1. gamma-silicon nitride: r²SCAN relative total energy (P63/m phase taken as zero) 161.0 meV/atom
2. Ge3N4 in I-43d: PBE relative total energy (P63/m phase taken as zero) 58.36 meV/atom